{"compound": "aqueous cleavage of the Si-O bond of Si(CH(CH3)2)(OH)2-OSiH3 (a cluster model of a low-k film or a silane's monolayer) by HF with H3O⁺", "system": "3 further explicit waters, etchant at 1 mol/L, its parts already together, associative path", "method": "ωB97M-V/C-PCM//B3LYP-D4", "remark": "this method missed its lab check", "Gibbs energy of the third intermediate relative to the separated reactants (adduct, 25 °C) [kJ/mol]": 41.2, "Gibbs energy of the product complex relative to the separated reactants (25 °C) [kJ/mol]": 10.0}
{"compound": "the aqueous cleavage of the Ge-Si bond of Ge(OH)2F-SiH3 (a cluster model of SiGe) by HF2⁻", "system": "3 further explicit waters, etchant at 1 mol/L, associative path", "method": "PBE0-D3(BJ)/SMD//B3LYP-D4", "remark": "this method missed its lab check", "Gibbs energy of the third intermediate relative to the separated reactants (with the bond broken and a new group on the center, 25 °C) [kJ/mol]": 137.7, "Gibbs energy of the fourth transition state relative to the separated reactants (2 H transfers, 25 °C) [kJ/mol]": 138.6, "Gibbs energy of the product complex relative to the separated reactants (25 °C) [kJ/mol]": -6.7}
{"compound": "splitting of the Si–O linkage of Si(NH2)2(OH)-OSiH3 (a molecular model of silicon oxynitride) by a molecule of HF in aqueous media", "system": "3 further explicit waters, etchant at 1 mol/L, associative path", "method": "PBE0-D3(BJ)/SMD//B3LYP-D4", "remark": "this method missed its lab check", "Gibbs energy of the third intermediate relative to the separated reactants (adduct, 25 °C) [kJ/mol]": -49.9, "Gibbs energy of the fourth transition state relative to the separated reactants (Si-F forms, 25 °C) [kJ/mol]": -12.1, "Gibbs energy of the fourth intermediate relative to the separated reactants (adduct, 25 °C) [kJ/mol]": -62.5, "Gibbs energy of the fifth transition state relative to the separated reactants (Si-O breaks, 25 °C) [kJ/mol]": 4.3, "Gibbs energy of the product complex relative to the separated reactants (25 °C) [kJ/mol]": -41.8}
{"compound": "the aqueous cleavage of the Si-N bond of Si(NH2)3-NHSiF3 (a cluster model of silicon nitride) by H3PO4", "system": "3 further explicit waters, etchant at 1 mol/L, associative path", "method": "ωB97M-V/SMD//B3LYP-D4", "remark": "this method missed its lab check", "Gibbs energy of the third intermediate relative to the separated reactants (adduct, 25 °C) [kJ/mol]": -8.8, "Gibbs energy of the fourth transition state relative to the separated reactants (Si-N breaks, 25 °C) [kJ/mol]": -5.4, "Gibbs energy of the product complex relative to the separated reactants (25 °C) [kJ/mol]": -55.7}
{"compound": "HCl-mediated Si–O bond scission in the SiO2 model cluster SiF3-OSiH3 in water", "system": "3 further explicit waters, etchant at 1 mol/L, its parts already together, associative path", "method": "ωB97M-V/C-PCM//B3LYP-D4", "remark": "this method missed its lab check", "Gibbs energy of the third intermediate relative to the separated reactants (adduct, 25 °C) [kJ/mol]": 52.8, "Gibbs energy of the fourth transition state relative to the separated reactants (Si-O breaks and H transfer, 25 °C) [kJ/mol]": 87.7, "Gibbs energy of the product complex relative to the separated reactants (25 °C) [kJ/mol]": 62.4}
{"compound": "the aqueous cleavage of the Si-Si bond of Si(OH)3-SiH3 (a cluster model of silicon) by water", "system": "2 further explicit waters, in pure water, associative path", "method": "LC-ωPBE-D3(BJ)/SMD//B3LYP-D4", "remark": "this method missed its lab check; a structure keeps a stray imaginary mode", "Gibbs energy of the third intermediate relative to the separated reactants (with the bond broken and a new group on the center, 25 °C) [kJ/mol]": 101.5}
{"compound": "silicon nitride wet-etch step in which aqueous H3O⁺ breaks the Si-N bond of the model cluster Si(NH2)2F-NHSiH3 by acid hydrolysis", "system": "1 further explicit water, etchant at 1 mol/L, associative path", "method": "ωB97M-V/C-PCM//B3LYP-D4", "remark": "this method missed its lab check; with so few waters the separated reactants lie too high, so the etchant seems too reactive", "Gibbs energy of the third intermediate relative to the separated reactants (adduct, 25 °C) [kJ/mol]": -129.5, "Gibbs energy of the fourth transition state relative to the separated reactants (Si-N breaks, 25 °C) [kJ/mol]": -112.4, "Gibbs energy of the product complex relative to the separated reactants (25 °C) [kJ/mol]": -141.0}
{"compound": "In–As bond-breaking reaction of the InAs model cluster In(OH)2(H2O)-AsH2 with AcOH in water", "system": "3 further explicit waters, etchant at 1 mol/L, a path on which the metal first binds the new group", "method": "r2SCAN-D4/SMD//B3LYP-D4", "remark": "this method missed its lab check; includes the metal's uptake of water; the metal may hold too few waters", "Gibbs energy of the third intermediate relative to the separated reactants (with the bond whole and a new group other than water on the metal, 25 °C) [kJ/mol]": -1.4, "Gibbs energy of the product complex relative to the separated reactants (25 °C) [kJ/mol]": -7.7}
{"compound": "the aqueous cleavage of the Si-N bond of Si(NH2)2F-NHSiH3 (a cluster model of silicon nitride) by H3PO4", "system": "1 further explicit water, etchant at 1 mol/L, associative path", "method": "ωB97M-V/C-PCM//B3LYP-D4", "remark": "this method missed its lab check", "Gibbs energy of the third intermediate relative to the separated reactants (adduct, 25 °C) [kJ/mol]": -52.8, "Gibbs energy of the fourth intermediate relative to the separated reactants (adduct, 25 °C) [kJ/mol]": -71.2, "Gibbs energy of the fifth intermediate relative to the separated reactants (adduct, 25 °C) [kJ/mol]": -78.0, "Gibbs energy of the sixth transition state relative to the separated reactants (Si-N breaks, 25 °C) [kJ/mol]": -56.8, "Gibbs energy of the product complex relative to the separated reactants (25 °C) [kJ/mol]": -79.5}
{"compound": "the aqueous cleavage of the Si-O bond of SiF3-OAs(OH)2 (a cluster model of arsenic-doped oxide) by F⁻", "system": "3 further explicit waters, etchant at 1 mol/L, associative path", "method": "LC-ωPBE-D3(BJ)/SMD//B3LYP-D4", "remark": "this method missed its lab check", "Gibbs energy of the third intermediate relative to the separated reactants (adduct, 25 °C) [kJ/mol]": -6.1, "Gibbs energy of the fourth transition state relative to the separated reactants (Si-O breaks, 25 °C) [kJ/mol]": -0.9, "Gibbs energy of the product complex relative to the separated reactants (25 °C) [kJ/mol]": -22.1}
{"compound": "the aqueous cleavage of the Si-N bond of Si(OSiH3)3-NHSiH3 (a cluster model of silicon oxynitride) by F⁻", "system": "3 further explicit waters, etchant at 1 mol/L, associative path", "method": "r2SCAN-D4/SMD//B3LYP-D4", "remark": "this method missed its lab check", "Gibbs energy of the third intermediate relative to the separated reactants (adduct, 25 °C) [kJ/mol]": 22.4, "Gibbs energy of the fourth transition state relative to the separated reactants (Si-N breaks, 25 °C) [kJ/mol]": 30.7, "Gibbs energy of the product complex relative to the separated reactants (25 °C) [kJ/mol]": -2.2}
{"compound": "aqueous-phase Si–O bond scission in the SiO2 model cluster Si(OSiH3)(OH)2-OSiH3 by H2O with the assistance of F⁻", "system": "3 further explicit waters, etchant at 1 mol/L, associative path", "method": "r2SCAN-D4/SMD//B3LYP-D4", "remark": "this method missed its lab check", "Gibbs energy of the third intermediate relative to the separated reactants (adduct, 25 °C) [kJ/mol]": 58.7, "Gibbs energy of the fourth transition state relative to the separated reactants (Si-O breaks, 25 °C) [kJ/mol]": 63.4, "Gibbs energy of the product complex relative to the separated reactants (25 °C) [kJ/mol]": 9.2}
{"compound": "the aqueous cleavage of the Si-O bond of Si(OH)F2-OSiH3 (a cluster model of SiO2) by water (helped by acetic acid)", "system": "3 further explicit waters, etchant at 1 mol/L, associative path", "method": "PBE0-D3(BJ)/SMD//B3LYP-D4", "remark": "this method missed its lab check", "Gibbs energy of the third intermediate relative to the separated reactants (adduct, 25 °C) [kJ/mol]": 40.8, "Gibbs energy of the product complex relative to the separated reactants (25 °C) [kJ/mol]": 15.6}
{"compound": "cleavage of the Si–N bond by aqueous F⁻ in the Si(OH)3-NHCH3 cluster model of SiCN", "system": "3 further explicit waters, etchant at 1 mol/L, associative path", "method": "PBE0-D3(BJ)/SMD//B3LYP-D4", "remark": "this method missed its lab check", "Gibbs energy of the third intermediate relative to the separated reactants (adduct, 25 °C) [kJ/mol]": 4.7, "Gibbs energy of the fourth transition state relative to the separated reactants (Si-N breaks, 25 °C) [kJ/mol]": 16.8, "Gibbs energy of the product complex relative to the separated reactants (25 °C) [kJ/mol]": -8.7}
{"compound": "aqueous Si-N bond-breaking etch reaction between two HF molecules and the Si(NH2)2(OH)-NHSiH3 cluster model of SiN_x", "system": "3 further explicit waters, etchant at 1 mol/L, its parts already together, associative path", "method": "ωB97M-V/SMD//B3LYP-D4", "remark": "this method missed its lab check", "Gibbs energy of the third intermediate relative to the separated reactants (adduct, 25 °C) [kJ/mol]": -108.0, "Gibbs energy of the fourth intermediate relative to the separated reactants (adduct, 25 °C) [kJ/mol]": -64.4, "Gibbs energy of the fifth transition state relative to the separated reactants (H transfer, 25 °C) [kJ/mol]": -59.4, "Gibbs energy of the fifth intermediate relative to the separated reactants (adduct, 25 °C) [kJ/mol]": -67.0, "Gibbs energy of the sixth transition state relative to the separated reactants (Si-N breaks, 25 °C) [kJ/mol]": -57.1, "Gibbs energy of the product complex relative to the separated reactants (25 °C) [kJ/mol]": -134.3}
{"compound": "H3PO4-induced Si–N bond rupture in SiH(NH2)2–NHSiH3 (a model compound for polysilazane or hydrogen-rich nitride) in aqueous media", "system": "3 further explicit waters, etchant at 1 mol/L, associative path", "method": "ωB97M-V/SMD//B3LYP-D4", "remark": "this method missed its lab check", "Gibbs energy of the third intermediate relative to the separated reactants (adduct, 25 °C) [kJ/mol]": -43.3, "Gibbs energy of the fourth intermediate relative to the separated reactants (adduct, 25 °C) [kJ/mol]": -80.0, "Gibbs energy of the fifth transition state relative to the separated reactants (Si-N breaks, 25 °C) [kJ/mol]": -60.4, "Gibbs energy of the product complex relative to the separated reactants (25 °C) [kJ/mol]": -95.3}